DFT results

DFT (r2SCAN) run on Mg4NF5 (C2/m) finished: volume = 11.2 Å³/atom
r2SCAN+rVV10 run on Cs4USe5 (I4) finished: volume = 39.7 Å³/atom
DFT (r2SCAN) run on LaCo2Al3 (Cmcm) finished: volume = 17.0 Å³/atom
DFT (r2SCAN) run on MgNi2Ga2 (P-3m1) finished: volume = 14.3 Å³/atom